Simulation summary

Ag3Zn2Al6 (R-3m), Sn substituting for Zn, 1 in 8
functional: DFT (r2SCAN)
lattice constant a: 2.918 Å
lattice constant c: 73.04 Å
mean distance from the doped site to its 12 nearest neighbours: 2.896 Å
change in volume per atom: 1.731 %